Computed values

| Compound | Symmetry | Case | Theory | Remark | Result |
|---|---|---|---|---|---|
| (2×1)-reconstructed Si(001) slab with the remaining surface sites capped by H atoms | - | reaction GeH3Cl(g) → GeH3* + Cl* (dissociative adsorption) at the two atoms of one dimer (bare Si and bare Si), 2.36 nm² cell | RPBE//r2SCAN+rVV10 | not checked against measurements | adsorption energy before reaction (negative if bound) 0.01 eV; reaction energy (from the separated reactants to the product) -2.12 eV |
| HfZrO4 | P21 | Ta on Zr's site, an ordered alloy | r2SCAN | the spin is unsure | unpaired electrons (charge +1) 0.0; unpaired electrons (charge 0) 1; unpaired electrons (charge -1) 2; local moment on the Ta atom (charge 0, in its PAW sphere) 0.66 μB; local moment on the Ta atom (charge -1, in its PAW sphere) 1.16 μB |
| (101) face of α-cristobalite (SiO₂) bearing 4.9 single silanol groups per square nanometer | - | reaction O-H* + Ru(EtCp)2 → O-Ru(EtCp)* + EtCpH (Ru(EtCp)2 = bis(ethylcyclopentadienyl)ruthenium) at a full inhibitor layer of (dimethylamino)trimethylsilane (bound by SiMe3(NMe2) + H* → SiC3H9* + C2H7N; 2.5 per nm²), less one molecule per cell,, 1.63 nm² cell | ωB97M-V//r2SCAN+rVV10 | not checked against measurements; the separated products may be too high | reaction energy (from the separated reactants to the separated products) 2.00 eV |
| vacuum-separated ZrO₂ (100) slab containing 6 cation layers and constructed from the monoclinic structure (space group P21/c) | - | with 1 H2O taken up on each face per 28 Å² cell | LDA on r2SCAN+rVV10 geometries | not checked against measurements | energy relative to the bulk monoclinic (P21/c) phase and free H2O at 0 K 182.7 meV per cation |
| gas-phase dissociative ionization e⁻ + Si(nPr)(OMe)2 → Si(nPr)(OMe)⁺ + OCH3 + 2 e⁻ | - | - | CCSD(T)//ωB97X-D3(BJ) | not checked against measurements | thermochemical threshold energy at 0 K 11.11 eV |
| reaction Al(C2H5)(acac)* → Al(acac)* + C2H5* on Al/Ir-terminated IrAl(110) | - | acac: acetylacetonate | RPBE//rev-vdW-DF2 | this method puts whole depositions too far uphill | reaction energy (each species adsorbed separately) -0.79 eV |
| aqueous cleavage of the Si-O bond of Si(CH2Cl)(OH)2-OSiH3 (a cluster model of a low-k film or a silane's monolayer) by HF2⁻ | - | 3 further explicit waters, etchant at 1 mol/L, associative path | PBE0-D3(BJ)/SMD//B3LYP-D4 | this method missed its lab check | Gibbs energy of the reactant complex relative to the separated reactants (25 °C) 9.2 kJ/mol; Gibbs energy of the first transition state relative to the separated reactants (Si-F forms and H transfer, 25 °C) 55.7 kJ/mol; Gibbs energy of the intermediate relative to the separated reactants (adduct, 25 °C) 37.8 kJ/mol; Gibbs energy of the second transition state relative to the separated reactants (Si-O breaks and H transfer, 25 °C) 59.5 kJ/mol; Gibbs energy of the product complex relative to the separated reactants (25 °C) 15.2 kJ/mol |
| non-crystalline In–Ga–Zn oxide with [In]:[Ga]:[Zn] = 5:1:3 | - | In atom (bonded to 5 O at 2.00 to 2.25 Å), defect-free, quenched sample 2 | r2SCAN | such values missed their lab check, which had only other elements; a learned potential made the glass | quadrupole coupling C_Q of ¹¹⁵In -177 MHz; field-gradient asymmetry η 0.87 |
| the gas-phase protolysis TiCl4 + CH3OH → Ti(CH3O)Cl3 + HCl | - | - | transition-state theory with Eckart tunneling on r2SCAN-D4//ωB97X-D3(BJ) | the same calculation in ωB97M-V missed its lab check on rates | log10 of the rate constant in cm³ molecule⁻¹ s⁻¹ (100 °C, high-pressure limit) -14.8; log10 of the rate constant in cm³ molecule⁻¹ s⁻¹ (200 °C, high-pressure limit) -14.5; log10 of the rate constant in cm³ molecule⁻¹ s⁻¹ (300 °C, high-pressure limit) -14.3; log10 of the rate constant in cm³ molecule⁻¹ s⁻¹ (400 °C, high-pressure limit) -14.1 |
| α-AlF₃ | R3̄c, No. 167 | chromium substituting for aluminum (CrAl) | r2SCAN with HSE06 band edges | less sure for a partly filled d or f shell; an unsure finite-size correction; the carriers may be the host's own; a charge may not be stable; the host's gap may be too narrow; this method missed its lab check | transition level above valence band (+2/+1) 0.56 eV; transition level below conduction band (+2/+1) 9.96 eV |
| non-crystalline In–Ga–Zn oxide with [In]:[Ga]:[Zn] = 1:3:6 | - | O atom (neighbours Ga at 1.93 Å (which has 4 O), Zn at 2.00 Å (4 O), Zn at 2.00 Å (4 O), In at 2.51 Å (5 O); 2.87 Å from the defect) at an O vacancy (charge +2; the missing O was bonded to 1 In and 2 Zn; nearest metals In at 2.3 Å, Zn at 2.6 Å, Zn at 2.9 Å, Zn at 2.9 Å and Zn at 3.1 Å), 1 eV broadening, energy scale calibrated to ZnO's measured peak | LAK with a full core hole on r2SCAN geometries | not checked against measurements; a learned potential made the glass | peak cross-section of the O K-edge absorption (1st of 2 peaks) 1.07 Mb; peak cross-section of the O K-edge absorption (2nd of 2 peaks) 0.43 Mb |
| the aqueous cleavage of the Y-O bond of YCl2(H2O)-OY(OH)2(H2O) (a cluster model of Y2O3) by HF2⁻ | - | 3 further explicit waters, etchant at 1 mol/L, a path on which the metal first binds the new group | r2SCAN-D4/SMD//B3LYP-D4 | this method missed its lab check; the change with temperature is unreliable; the metal has fewer neighbors than in many solids, so may react far more easily than its film; the metal may hold too few waters; ωB97M-V's barriers on metals are below measured ones; forms with a further bridge, which can be much lower, were left out | log10 of the Eyring rate per bond in s⁻¹ (80 °C, 1 mol/L of etchant) 6.0 |
| the aqueous reaction HF + SiF2(OH)(OSiH3) → SiH3(OH) + SiF3(OH) | - | undissociated molecules at 1 mol/L in pure water, no explicit solvent | PBE0-D3(BJ)/SMD//B3LYP-D4 | checked against only a few measurements; the continuum hydrates HF too weakly | Gibbs energy of reaction at 25 °C -17.5 kJ/mol |
| In₃Zr | I4/mmm, No. 139 | r2SCAN structure | r2SCAN + SOC | - | product ρλ of resistivity and mean free path (constant mean free path, along a) 18.7 ×10⁻¹⁶ Ω m²; product ρλ of resistivity and mean free path (constant mean free path, along c) 40.8 ×10⁻¹⁶ Ω m²; product ρλ of resistivity and mean free path (constant mean free path, from the conductivity's mean over directions) 22.8 ×10⁻¹⁶ Ω m² |
| a-Si₃N₄ slab terminated by NH₂ (4.3 nm⁻²) and NH (4.3 nm⁻²) | - | reaction N-H* + MoF6 → N-MoF5* + HF at a full inhibitor layer of acetic acid (bound by AcOH + NH2* → C2H3O2* + NH3; 4.3 per nm²), less one molecule per cell,, 1.16 nm² cell, gas at 10 Pa | transition-state theory on HSE06-D3(BJ)//r2SCAN+rVV10 | not checked against measurements; its edge-sharing tetrahedra may be unusually reactive; one patch of a glass that a learned potential made; the slab has a lower form; with estimated vibrations | Arrhenius activation energy of the reaction from the adsorbed state (400 °C) 1.21 eV; log10 of the rate constant of the reaction from the adsorbed state in s⁻¹ (400 °C) 4.1; log10 of the reverse rate constant in s⁻¹ (400 °C) 1.2; Arrhenius activation energy of desorption of the gaseous product (400 °C) 0.32 eV; log10 of the rate constant of desorption of the gaseous product in s⁻¹ (400 °C) 13.1; log10 of the reaction probability per collision (400 °C) -8.1 |
| encounter complex in the gas-phase addition reaction of MoOF₄ with NH₃ yielding Mo(NH₂)(OH)F₄ | - | singlet | ωB97M-V//ωB97X-D3(BJ) | not checked against measurements | enthalpy at 298 K relative to the separated reactants -53.9 kJ/mol |
| theta-Al₂O₃ | - | fluorine-nitrogen pair (FO–NO), in its lowest form at each charge | r2SCAN | the supercell may bias an open shell's anisotropy; not checked against measurements | lowest principal value of the elastic dipole (positive if it expands the crystal) (charge +1, Fermi level at the valence band top) 2.0 eV; middle principal value of the elastic dipole (positive if it expands the crystal) (charge +1, Fermi level at the valence band top) 4.8 eV; highest principal value of the elastic dipole (positive if it expands the crystal) (charge +1, Fermi level at the valence band top) 8.1 eV |
| reaction P2* → 2 P* on Si-terminated MnP-type RhSi(011) (axes b < a < c) | - | - | optB88-vdW//rev-vdW-DF2 | the same calculation in rev-vdW-DF2 missed its lab check | activation barrier from the adsorbed reactant 0.42 eV |
| fluorinated wurtzite ZnO(10-10), with 11.9 F per nm² | - | ligand transfer F* + SiHCl(CH3)2 → H* + SiFCl(CH3)2, which hands H to a top Zn atom (originally bonded to 4 F and 1 O), 1.34 nm² cell | ωB97M-V//r2SCAN+rVV10 | r2SCAN+rVV10 missed its lab check on barriers; other bonds change too; the surface is metastable, as it has a lower form | activation barrier (from the adsorbed state) 0.64 eV; transition-state energy (relative to the separated reactants) 0.05 eV; reverse barrier (from the adsorbed products) 0.93 eV; overall barrier (largest rise from any state to a later one, desorption included) 0.83 eV |
| O₄SiZr | I4₁/amd, No. 141 | oxygen–silicon divacancy (VO–VSi), in its lowest form at each charge | HSE06 | not checked against measurements | transition level above valence band (-2/-3) 5.80 eV; pressure coefficient of the transition level's height above the valence band (-2/-3) 17 meV/GPa; pressure coefficient of the transition level's depth below the conduction band (-2/-3) 11 meV/GPa |
| BN | P6₃mc, No. 186 | four-layer ABC-stacked (cubic) inclusion on (0001), both faces together, repeated every 55 Å | HSE06 on r2SCAN geometries | not checked against measurements | calculated band gap narrowing 0.415 eV; valence band edge relative to the perfect crystal's 0.014 eV; conduction band edge relative to the perfect crystal's -0.401 eV; calculated band gap without the fault 6.521 eV |
| atomic O adlayer on Co/Si-terminated CoSi₂(110) | - | 1.21 nm² cell | optB88-vdW//rev-vdW-DF2 | not checked against measurements; the surface itself rearranges; lies above a mixture of thinner and denser layers in rev-vdW-DF2; may be far too high, as forms that rebuild the surface were set aside | mean formation energy per adsorbate (14.8 per nm², against O2(g)) -3.53 eV |
| bare W(110) | - | ordered monolayer of the carboxylic acid C13H10O2 (R-COOH → RCOO* + ½ H2, R = biphenyl-4-yl), 4.04 molecules per nm², 2 per cell | BEEF-vdW on rev-vdW-DF2 geometries | not checked against measurements | reaction energy per molecule (from the uncoated surface and the gas, negative if favourable) -2.36 eV; work function of the uncoated surface 5.07 eV |
| Pt(111) + 8.4 F nm⁻² (terrace) | - | etch step *PtF4 + *F → PtF5(g) (the Pt is an adatom, and takes F from the terrace), 1.07 nm² cell | transition-state theory on r2SCAN+rVV10 | not checked against measurements; a higher saddle may lie on the way; its electronic state is in doubt; the products lie above the transition state | log10 of the rate constant of crossing the barrier in s⁻¹ (25 °C) -0.8; log10 of the rate constant of crossing the barrier in s⁻¹ (250 °C) 5.0; log10 of the rate constant of crossing the barrier in s⁻¹ (600 °C) 8.1 |
| the reaction TiCpNCl3* → TiCpNCl2* + Cl* on N/Ti-terminated TiN(100) | - | - | r2SCAN+rVV10//rev-vdW-DF2 | this method puts whole depositions too far uphill | reaction energy (each species adsorbed separately) -0.02 eV |
| 2H-AlN | - | germanium-oxygen pair (GeAl–ON), charge 0 | r2SCAN | - | Bader charge of Al (one atom 2.9 Å from the defect's centre) 2.41 e; Bader charge of N (one atom 3.4 Å from the defect's centre) -2.41 e; Bader charge of N (one atom 3.5 Å from the defect's centre) -2.41 e; Bader charge of N (one atom 3.6 Å from the defect's centre) -2.40 e; Bader charge of N (one atom 3.7 Å from the defect's centre) -2.40 e; Bader charge of Al (mean over 3 atoms 4.1 Å from the defect's centre) 2.41 e |
| N-decorated hcp Ru (10 6̄ 4̄ 1)/(8 6̄ 2̄ 9̄) 70° asymmetric GB | - | lowest arrangement found, 1.99 solute atoms per nm² | PBEsol | not checked against measurements; a lower structure may exist | segregation energy from its most stable site in bulk Ru (negative if bound) (mean per solute atom) -2.06 eV |
| gas-phase dissociation n-C4H10 → nBu + H | - | parent molecule: butane | B2GP-PLYP-D3(BJ)//ωB97X-D3(BJ) | not checked against measurements | bond dissociation energy at 0 K 4.20 eV |
| H-covered Ge(001)-2×1 | - | reaction SiHSiH3(g) + H* → SiH2(SiH3)* (insertion in a surface bond) at a surface Ge atom, 2.56 nm² cell | r2SCAN+rVV10 | not checked against measurements; no saddle was found | activation barrier (from the start of the path) 0.00 eV |
| SiHF(ads) → SiF(ads) + H(ads) on the Rh(111) surface | - | - | r2SCAN+rVV10//rev-vdW-DF2 | the same calculation in rev-vdW-DF2 missed its lab check; the saddle is mainly another motion than the bond's breaking; the slab's lower magnetic state isn't used | activation barrier from the adsorbed reactant 0.00 eV |
| gas-phase dissociative ionization e⁻ + SiCpH2 → SiH2⁺ + Cp + 2 e⁻ | - | - | PBE0-D3(BJ)//ωB97X-D3(BJ) | not checked against measurements | thermochemical threshold energy at 0 K 11.15 eV |
| [Fe(NH₃)₂(H₂O)₄]³⁺(aq) + NH₃(aq) ⇌ [Fe(NH₃)₃(H₂O)₃]³⁺(aq) + H₂O | - | - | ωB97M-V/SMD//B3LYP-D4 with no outer waters | this method missed its lab check; the method's mean absolute error on like measurements is 8.1 log units | log10 of the binding constant at 25 °C 6.1; standard Gibbs energy of reaction at 25 °C -34.8 kJ/mol |